Simulation summary

Compound & System & Functional & Remark & Magnetic moment within the departing fragment's atomic spheres (at 102.64 fs) [μB] & Magnetic moment within the departing fragment's atomic spheres (at 126.38 fs) [μB] \\
\hline
amorphous HfO2 with 6.7 OH per nm², then modified (added HCl: 6.7 per nm²) & recoil ejection of H3O from the surface, kick along the outward normal to the group H3O as a whole, which has no covalent bonds to the surface and whose O lies 0.41 Å below the highest atom, 1.19 nm² cell at 0 K, one trajectory after a recoil of 3.361 eV, the departing fragment being the kicked atoms with any ligands that hung on them, less any that have broken away & r2SCAN molecular dynamics & may be off, as the trajectory didn't conserve energy well; a learned potential made the glass & 0.00 & 0.00 \\